compound & symmetry & case & method & remark & result \\
\hline
HBr on clean GaP(110) & - & coverage 0.80 per nm², reacted: split into Br (on Ga) and H (on P), 1 Br-H bond opened & r2SCAN+rVV10 & this method missed its lab check; other products may be lower & reactive adsorption energy from the gas (negative if exothermic) -1.74 eV \\
pristine copper (111) substrate & - & Cl atom (bonded to 3 Cu of the surface) of the adsorbed product of the step BCl3 → BCl2* + Cl*, adsorbed at a surface density of 1.14 × 10¹⁴ per cm² & r2SCAN ΔSCF on r2SCAN+rVV10 geometries & not checked against measurements; the product may have lower forms & core-level Cl 2p3/2 binding-energy shift (relative to Cl bonded to B in gaseous BCl3, after adding the adsorbate-free surface's work function) -3.66 eV; initial-state part of the Cl 2p3/2 shift (relative to Cl bonded to B in gaseous BCl3, after adding the adsorbate-free surface's work function) -0.23 eV; final-state (screening) part of the Cl 2p3/2 shift (relative to Cl bonded to B in gaseous BCl3, after adding the adsorbate-free surface's work function) -3.43 eV \\
CH2/Mo3Si(110) (Si termination, CH3 precoverage 7.4 nm⁻²) & - & lateral cell area: 1.35 nm² & rev-vdW-DF2 & the layer rearranges into a lower form than its reference & net Bader charge on the adsorbate -1.02 e; work function change on adsorption -0.10 eV; highest harmonic wavenumber of the adsorbate 2976 cm-1 \\
alpha-quartz SiO2 & P3221 & Hf on Si's site next to interstitial Li, charge 0, spin 1/2, about C2 symmetry, nucleus: O with 2 Si at 1.62 to 1.63 Å, 3.49 Å from the atom with the most spin, mean of 2 alike & r2SCAN on HSE06 geometries & this charge is never the stable one; in a test radical the isotropic part was over 25% off the all-electron value & isotropic ¹⁷O hyperfine coupling a -7.45 MHz; axial ¹⁷O hyperfine coupling b (A∥ = a + 2b) -0.83 MHz \\